DFT results

| formula | symmetry | system | method | result | expt. |
|---|---|---|---|---|---|
| MgSbF5 | C2/c | - | r2SCAN+rVV10 | calculated density 4.13 g/cm3; ΔE vs. competing phases 72 meV per atom; cohesive energy of the solid 4.31 eV/atom | - |
| Cu₂PdGa intermetallic | P4/mmm | - | r2SCAN+rVV10 | calculated density 9.80 g/cm3; ΔE vs. competing phases 41 meV per atom; cohesive energy of the solid 4.23 eV/atom; density of states at the Fermi level 0.43 per eV per atom | - |
| Al5O6(BO3) | Cmc21 | - | DFT-r2SCAN | calculated density 2.94 g/cm3; ΔE vs. competing phases -2 meV per atom; cohesive energy of the solid 6.51 eV/atom | density 2.92 g/cm³ (ceramic, 99% dense) |
| sodium mercury tin sulfide (Na₂HgSnS₄) | I4̄ | - | DFT-r2SCAN | calculated density 3.80 g/cm3; ΔE vs. competing phases 36 meV per atom; cohesive energy of the solid 3.01 eV/atom | - |
| zinc-blende GaN | - | no spin | DFT-r2SCAN | calculated density 6.09 g/cm3; cohesive energy of the solid 4.43 eV/atom | GaN (P63mc): cohesive energy 901 kJ/mol (heats of formation); GaN (zincblende, F-43m): density 6.095 g/cm³ |
| NiHg₂TeO₆ | R3̄ | - | r2SCAN+U+rVV10 | calculated density 9.66 g/cm3; ΔE vs. competing phases 15 meV per atom | - |
| NdPt | Cmcm | - | DFT-r2SCAN | calculated density 11.69 g/cm3; ΔE vs. competing phases 6 meV per atom; density of states at the Fermi level 0.64 per eV per atom | - |
| Sr₂Ag₂Al intermetallic | Fdd2 | - | DFT-PBEsol | calculated density 5.24 g/cm3; ΔE vs. competing phases 9 meV per atom; density of states at the Fermi level 0.81 per eV per atom | - |
| platinum germanide (PtGe₂) | Cmce | - | DFT-r2SCAN | calculated density 10.79 g/cm3; ΔE vs. competing phases 104 meV per atom; cohesive energy of the solid 4.72 eV/atom; density of states at the Fermi level 0.30 per eV per atom | - |
| olivine-type SnMg₂Se₄ | - | - | r2SCAN+rVV10 | calculated density 4.60 g/cm3; ΔE vs. competing phases 10 meV per atom; cohesive energy of the solid 3.57 eV/atom | - |
| titanium tantalum carbide (Ti₂TaC₃) | Immm | - | DFT-r2SCAN | calculated density 8.26 g/cm3; cohesive energy of the solid 7.65 eV/atom; density of states at the Fermi level 0.253 per eV per atom | - |
| rock-salt InN | - | - | r2SCAN+rVV10 | calculated density 8.56 g/cm3; ΔE vs. competing phases 133 meV per atom; cohesive energy of the solid 3.74 eV/atom | InN (P63mc): density 6.88 g/cm³, cohesive energy 3.86 eV per atom (heats of formation) |
| praseodymium copper germanide (PrCuGe) | P6̄m2 | - | DFT-r2SCAN | calculated density 7.18 g/cm3; ΔE vs. competing phases 29 meV per atom; density of states at the Fermi level 0.45 per eV per atom | - |
| zinc-blende InP | F-43m | - | DFT-PBEsol | calculated density 4.77 g/cm3; ΔE vs. competing phases -143 meV per atom | density 4.791 g/cm³ (zinc-blende, 300 K, X-ray density from lattice constant) |
| wurtzite AlN | P63mc | - | r2SCAN+rVV10 | calculated density 3.28 g/cm3; ΔE vs. competing phases -1654 meV per atom; cohesive energy of the solid 5.95 eV/atom | density 3.3 g/cm³ (ceramic, AlN > 97%), cohesive energy 5.76 eV per atom (heats of formation) |
| Bi3AuSe2 | P-3m1 | - | DFT-r2SCAN | calculated density 9.51 g/cm3; ΔE vs. competing phases 49 meV per atom; cohesive energy of the solid 2.75 eV/atom; density of states at the Fermi level 0.40 per eV per atom | - |
| CuSi₂₃O₄₈ | C2 | - | DFT-r2SCAN | calculated density 2.69 g/cm3; ΔE vs. competing phases 46 meV per atom; cohesive energy of the solid 6.31 eV/atom | - |
| SbBF₈ | Cmcm | - | r2SCAN+rVV10 | calculated density 3.69 g/cm3; ΔE vs. competing phases 37 meV per atom; cohesive energy of the solid 4.25 eV/atom | - |
| scandium hafnium nitride (Sc₂HfN) | Immm | - | r2SCAN+rVV10 | calculated density 6.53 g/cm3; ΔE vs. competing phases 103 meV per atom; cohesive energy of the solid 6.01 eV/atom; density of states at the Fermi level 0.80 per eV per atom | - |
| V4Ge2C | P-62m | - | DFT-r2SCAN | calculated density 6.69 g/cm3; ΔE vs. competing phases 112 meV per atom; cohesive energy of the solid 5.27 eV/atom; density of states at the Fermi level 0.45 per eV per atom | - |
| V7Sn | I4/mmm | - | DFT-r2SCAN | calculated density 6.82 g/cm3; ΔE vs. competing phases 10 meV per atom; cohesive energy of the solid 4.56 eV/atom; density of states at the Fermi level 0.94 per eV per atom | - |
| Cu2ZnGeTeSe3 | P1 | - | r2SCAN+rVV10 | calculated density 5.74 g/cm3; ΔE vs. competing phases 25 meV per atom; cohesive energy of the solid 3.42 eV/atom | - |
| TlAs | P-1 | - | r2SCAN+rVV10 | calculated density 8.51 g/cm3; cohesive energy of the solid 2.71 eV/atom; density of states at the Fermi level 0.315 per eV per atom | - |
| titanium telluride (Ti₅Te) | C2/m | - | DFT-r2SCAN | calculated density 5.69 g/cm3; ΔE vs. competing phases 52 meV per atom; cohesive energy of the solid 4.53 eV/atom; density of states at the Fermi level 0.71 per eV per atom | - |